Simulation summary

According to r2SCAN meta-GGA, Hf2NiAl3 (R-3m) has a ρλ along the c-axis of 10.92 10⁻¹⁶ Ω m².
According to r2SCAN meta-GGA, tetragonal Cs3VO4 (I-42m, No. 121) has a mass density of 4.156 g/cm³, a mean NN distance of 2.181 angstrom, an a-axis lattice constant of 6.079 angstrom, a c lattice constant of 11.11 angstrom and a mean Cs-site bond distance (CN = 4) of 2.946 angstrom.
According to r2SCAN meta-GGA, L12 MnNi3 (+2% axial strain in the [001] direction) has a net magnetic moment μ of 1.39 μ_B/atom. Experiment gives unstrained MnNi3 (Pm-3m) a saturation moment per atom of 1.015 μB (ordered, annealed 3 weeks at 470 C, extrapolated to infinite field and 0 K, specific magnetization).
According to mBEEF, monoclinic ordered MgSiP0.5Sb1.5 (C2, No. 5) has a cell volume per atom of 27.4 Å^3/atom.